DFT results

1. rock-salt YN (No. 225), holes: r²SCAN + SOC (remark: The undoped crystal's own electrons and holes change the coefficient by 10 μV/K or more up to 10¹⁸ per cm³ at 600 K and up to 10¹⁹ at 900 K, and the second set's often at heavier doping and lower temperature too. Those values, of which some even have their sign reversed, hang on the gap, and on giving electrons and holes the same relaxation time. r2SCAN usually makes a gap too narrow. HSE06 gives these bands a gap of 1.07 eV) Seebeck coefficient α for a doping density of 1e+18/cm³ at 300 K 510 μV K⁻¹, Seebeck coefficient α for a doping density of 1e+19/cm³ at 300 K 316 μV K⁻¹, Seebeck coefficient α for a doping density of 1e+20/cm³ at 300 K 149 μV K⁻¹, Seebeck coefficient α for a doping density of 1e+21/cm³ at 300 K 45 μV K⁻¹
2. MgHg3Se4 (No. 215), negative charge carriers (e⁻): r²SCAN + SOC (remark: The undoped crystal's own electrons and holes change the coefficient by 10 μV/K or more up to 10¹⁸ per cm³ at 600 K and up to 10¹⁹ at 900 K, and the second set's often at heavier doping and lower temperature too. Those values hang on the gap, and on giving electrons and holes the same relaxation time. r2SCAN usually makes a gap too narrow. HSE06 gives these bands a gap of 0.65 eV) Seebeck coefficient α for a doping density of 1e+18/cm³ at 600 K -165 μV K⁻¹, Seebeck coefficient α for a doping density of 1e+19/cm³ at 600 K -89 μV K⁻¹
3. NiAs-type NiBi (No. 194): r2SCAN meta-GGA average phonon frequency of the Ni atoms 147 cm^-1, average phonon frequency of the Bi atoms 88 cm^-1
4. AgMn(PO4)2 (No. 12): r²SCAN+U and HSE06 high-frequency dielectric constant 4.54, ε_ion 5.43, refractive index n 2.13, double refraction 0.339, below-gap reflectance 0.130, electronic polarisability 17.9 Å³ per formula unit
5. CsY(SeO3)2 (No. 205): r2SCAN meta-GGA average ħω_LO 46 meV
6. alpha-Na2PtO3, holes: HSE06 + SOC Seebeck coefficient α for a doping density of 1e+18/cm³ at 900 K 826 μV K⁻¹, Seebeck coefficient α for a doping density of 1e+19/cm³ at 900 K 627 μV K⁻¹, Seebeck coefficient α for a doping density of 1e+20/cm³ at 900 K 429 μV K⁻¹, Seebeck coefficient α for a doping density of 1e+21/cm³ at 900 K 229 μV K⁻¹
7. NaYS2 (No. 166), holes: HSE06 + SOC Seebeck coefficient α for a doping density of 1e+18/cm³ at 300 K 551 μV K⁻¹, Seebeck coefficient α for a doping density of 1e+19/cm³ at 300 K 359 μV K⁻¹, Seebeck coefficient α for a doping density of 1e+20/cm³ at 300 K 202 μV K⁻¹, Seebeck coefficient α for a doping density of 1e+21/cm³ at 300 K 92 μV K⁻¹
8. Ba5BiSbO2 (No. 123), holes: r²SCAN + SOC (remark: The undoped crystal's own electrons and holes change the coefficient by 10 μV/K or more up to 10¹⁸ per cm³ at 600 K and up to 10¹⁹ at 900 K, and the second set's often at heavier doping and lower temperature too. Those values, of which some even have their sign reversed, hang on the gap, and on giving electrons and holes the same relaxation time. r2SCAN usually makes a gap too narrow. HSE06 gives these bands a gap of 0.52 eV) max. power factor/τ (Seebeck magnitude ≥ 100 μV/K, T = 300 K) 2.9 ×10¹⁰ W/(m K² s)
9. La2SnS5 (No. 55): HSE06 + SOC Seebeck coefficient S (undoped, DOS scattering, 300 K) -969 μV K⁻¹, Seebeck coefficient S (undoped, DOS scattering, 600 K) -499 μV K⁻¹, Seebeck coefficient S (undoped, DOS scattering, 900 K) -339 μV K⁻¹
10. Cu2CoB2O6 (No. 14): r²SCAN+U and HSE06 max. polar LO freq. 1564 cm^-1
11. Mg2InSbO6 (R3): r2SCAN meta-GGA electron Fröhlich coupling constant 1.38, electron polaron binding energy Ep 104 meV, electron polaron effective mass 0.43 m_0, average ħω_LO 74 meV
12. CaIrGe3 (No. 107): r2SCAN meta-GGA ħω_ph at 50% of cumulative ρ(77 K) 11 meV